Simulation summary

Formula	Symmetry	Case	Method	Remark	Result
monoclinic HfO$_{2}$	-	mercury-on-hafnium substitution (HgHf), charge -3, spin 1/2, about C1 symmetry, nucleus: O with 2 Hf at 1.93 to 2.02 Å and 1 Hg at 2.31 Å, 2.31 Å from the atom with the most spin	r2SCAN on HSE06 geometries	this charge is never the stable one; in a test radical the isotropic part was over 25% off the all-electron value	¹⁷O hyperfine coupling (A$_{xx}$ + A$_{yy}$ + A$_{zz}$)/3 -75.3 MHz; uniaxial hyperfine constant b of the oxygen-17 nucleus (A∥ = a + 2b) -6.40 MHz
sapphire (Al$_{2}$O$_{3}$)	-	carbon–yttrium defect pair (CO–YAl), charge 0, spin 1, about C1 symmetry, nucleus: O with 4 Al at 1.85 to 1.99 Å, 2.63 Å from the atom with the most spin	PBEsol on HSE06 geometries	-	¹⁷O hyperfine coupling (A$_{xx}$ + A$_{yy}$ + A$_{zz}$)/3 -9.62 MHz; uniaxial hyperfine constant b of the oxygen-17 nucleus (A∥ = a + 2b) -4.76 MHz; e²qQ/h for ¹⁷O 2.22 MHz; integrated spin magnetization in the atom's Voronoi volume 0.058 electrons
argutite (GeO$_{2}$)	-	manganese-on-germanium substitution (MnGe), charge -1, spin 2, about D2h symmetry, nucleus: O with 3 Ge at 1.84 to 1.90 Å, 4.4 Å from the atom with the most spin, mean of 2 alike	PBEsol on HSE06 geometries	-	¹⁷O hyperfine coupling (A$_{xx}$ + A$_{yy}$ + A$_{zz}$)/3 -9.01 MHz; uniaxial hyperfine constant b of the oxygen-17 nucleus (A∥ = a + 2b) -0.16 MHz; e²qQ/h for ¹⁷O 7.44 MHz; integrated spin magnetization in the atom's Voronoi volume 0.008 electrons
ZrHfO$_{4}$	Pc, No. 7	tantalum–yttrium defect pair (TaHf–YZr), polar orthorhombic phase, Hf and Zr in alternate (001) planes, charge +1, spin 1/2, about C1 symmetry, nucleus: O with 2 Hf at 2.11 to 2.16 Å, 1 Y at 2.38 Å and 1 O at 2.39 Å, with the most spin	DD-PBE0 on HSE06 geometries	a lower, rearranged state exists	¹⁷O hyperfine coupling (A$_{xx}$ + A$_{yy}$ + A$_{zz}$)/3 -45.1 MHz; uniaxial hyperfine constant b of the oxygen-17 nucleus (A∥ = a + 2b) -99.7 MHz; e²qQ/h for ¹⁷O -10.9 MHz; integrated spin magnetization in the atom's Voronoi volume 0.642 electrons